* HgPdCl4 (P-421m): HSE06 computed minimum direct energy gap 2.39 eV
* Ti5Ga3 (I4/mcm): PBE theoretical density 5.68 g/cm³, energy above the lowest-energy combination of other phases -10 meV atom⁻¹, E_coh 4.71 eV/atom, total density of states (TDOS) at EF 0.99 per eV per atom
* Rb2HgO2 (I4/mmm): r2SCAN E_form -1.16 eV/atom
* LaSc(BO3)2 (R-3): r2SCAN theoretical density 4.24 g/cm³, E_coh 7.03 eV/atom
* Li6CCl2 (Immm): r2SCAN E_form -0.75 eV/atom
* technetium tribromide (Pmmn): r2SCAN+rVV10 maximum local magnetic moment 1.01 Bohr magnetons, magnetic polarization J 0.00 T, min(E_non-FM) − EFM -26 meV per magnetic atom
* RbHgCl3 (Pm-3m): r2SCAN E_form -1.37 eV/atom
* UNiAs (P63/mmc): r2SCAN theoretical density 11.00 g/cm³, E_coh 5.13 eV/atom, total density of states (TDOS) at EF 0.53 per eV per atom
* CuTaS3 (Cmcm): r2SCAN magnetization M 0.00 μ_B/atom
* lead manganite (Pnma): a test of r2SCAN+U's magnetic order (no splitting calculated) mean altermagnetic spin-splitting energy calculated with the HSE06 hybrid functional 0.000 eV
* iron tetrapolyvanadate (C2/m): r2SCAN+U E_form -2.08 eV/atom
* potassium aurate (Cmcm): HSE06 computed minimum direct energy gap 3.72 eV
* HgPt3O6 (Cmmm): r2SCAN theoretical density 12.27 g/cm³, energy above the lowest-energy combination of other phases -60 meV atom⁻¹, E_coh 4.09 eV/atom; vs lab value: HgPt3O6 (phase not stated): density = 12.33 g/cm³ (pycnometry)
* NaAgCl4 (P21/c): HSEsol mean atomic volume 25.9 A^3/atom
* K2Mg2(CO3)3 (P63/mmc): r2SCAN+rVV10 shear modulus G 25 GPa, E 68 GPa
* RbLaO2 (R-3m): r2SCAN+U computed VBM–CBM gap 3.87 eV